Computed values

Within PBE, Sc2OsB2 (P4/mbm, #127) is found to have a heat of formation of -0.56 eV per atom.
La5Tl3 (I4/mcm, #140) was studied in r2SCAN, where its largest atom-resolved magnetic moment equals 0.25 Bohr magnetons, its μ_0M equals 0.05 T, its absolute value of the spin polarization at E_F equals 37 % and its energy of the lowest non-ferromagnetic order relative to the ferromagnetic state equals 30 meV per magnetic atom.
RbSrNb2O6 (P4/mmm, #123) was studied in r2SCAN, where its t_max (frontier d bands) equals 0.443 eV, its spread of the on-site energies of the frontier d orbitals equals 0.09 eV, its bandwidth W of the frontier d states equals 3.76 eV and its dimensionality of the strong-hopping network equals 3.
Within r2SCAN, ZrRe4Si2 (Cmmm, #65) is found to have a volume of 15.8 Å^3/atom.
Within r2SCAN+rVV10, CsNi2AuSe4 (Cmmm, #65) is found to have a total magnetic moment per atom of 0.00 μ_B/atom.
EuNbB4 (P6/mmm, #191) was studied in r2SCAN, where its total magnetic moment per atom equals 0.00 μ_B/atom.
Within DD-r2SCANH with spin-orbit coupling, Cs2HgZnF6 (P-6m2) is found to have a smallest vertical gap relative to the band gap E_g, both from DD-r2SCANH of 0.00 eV.
BaMn2Sb2 (I4/mmm, #139) was studied in r2SCAN+rVV10, where its mass per unit volume equals 5.91 g/cm^3, its ΔE vs. competing phases equals -92 meV/atom and its cohesion energy equals 3.69 eV per atom.